Computed values

DFT (r2SCAN) run on Sc2CoAl4Ge2 (I4/mmm) (remark: metallic, and in good metals electrons carry most of the heat) finished: electronic heat conductivity λ_e at 300 K by the Wiedemann–Franz–Lorenz law = 32 W/(m·K), Pugh's ratio B/G = 1.50, longitudinal wave velocity = 6.71 km s⁻¹, transverse acoustic velocity = 3.98 km s⁻¹, mean acoustic wave velocity = 4.41 km s⁻¹, Debye temp. = 513 K, amorphous limit of the lattice thermal conductivity = 1.2 W/(m·K)